{"compound": "gaseous GeHF2Cl⁻", "system": "doublet, anion of: chlorodifluorogermane", "method": "ωB97X-D3(BJ)", "Ge–H distance [Å]": 1.565, "shortest distance from the central germanium atom to a ligand fluorine atom [Å]": 1.778, "maximum centre-to-ligand Ge–F distance [Å]": 1.843, "Ge–Cl distance [Å]": 2.444, "smallest angle between Ge–Cl and Ge–F bonds at the same Ge atom [deg]": 95, "maximum Cl-Ge-F angle [deg]": 162}
{"compound": "gaseous GeH2Ph⁻", "system": "singlet, anion of: dihydrido(phenyl)germanium", "method": "ωB97X-D3(BJ)", "distance from central Ge to ligand H [Å]": 1.604, "distance from central Ge to ligand C [Å]": 2.024, "C-Ge-H bond angle [deg]": 95, "H–Ge–H interatomic angle [deg]": 95}